Computed values

B2Ir3Lu (space group #191) by DFT (r2SCAN) -> magnetization M 0.00 μB per atom
cubic MgO6Pb2W by DFT (r2SCAN) -> magnetization M 0.00 μB per atom
BaLaGa (space group Cmcm) by DFT (PBE) -> magnetization M 0.00 μB per atom
BaCd2Pt (space group #63) by DFT (PBE) -> magnetization M 0.00 μB per atom
monoclinic O8P2Pb3 by DFT (r2SCAN) -> magnetization M 0.00 μB per atom
Ba2InRh3 (space group #8) by DFT (r2SCAN) -> magnetization M 0.00 μB per atom
CrMoO6 (space group Imm2) by r2SCAN+U -> magnetization M 0.00 μB per atom
AlGaTe4Tl2 (space group #121) by r2SCAN+rVV10 -> magnetization M 0.00 μB per atom
Ir4Sn4Sr3 (space group #217) by DFT (PBE) -> magnetization M 0.00 μB per atom
BiLu5Pd2 (space group #140) by DFT (r2SCAN) -> magnetization M 0.00 μB per atom
YScAl2O6 (space group Pmn21) by DFT (r2SCAN) -> magnetization M 0.00 μB per atom
FeB-type CuY by DFT (r2SCAN) -> magnetization M 0.00 μB per atom
IrPt2Sr6 (space group #189) by DFT (r2SCAN) -> magnetization M 0.00 μB per atom
Ba2H2Pd (space group #139) by DFT (PBEsol) -> magnetization M 0.00 μB per atom
KNbTe2 (space group #194) by r2SCAN+rVV10 -> magnetization M 0.00 μB per atom
PtTeSe (space group C2/m) by r2SCAN+rVV10 -> magnetization M 0.00 μB per atom
KPa4Sb5 (space group #166) by DFT (PBE) -> magnetization M 0.00 μB per atom
CaHgO2 (space group #166) by PBE0 -> magnetization M 0.00 μB per atom
Na2O4W (space group #63) by DFT (r2SCAN) -> magnetization M 0.00 μB per atom
CdSb2Te4 (space group #166) by r2SCAN+rVV10 -> magnetization M 0.00 μB per atom
AcBrO (space group #129) by DFT (r2SCAN) -> magnetization M 0.00 μB per atom
AsCsO2 (space group #57) by DFT (r2SCAN) -> magnetization M 0.00 μB per atom
AlCsPo2 (space group #140) by r2SCAN+rVV10 -> magnetization M 0.00 μB per atom
Pb2MgTeO6 (space group Fm-3m) by r2SCAN+rVV10 -> magnetization M 0.00 μB per atom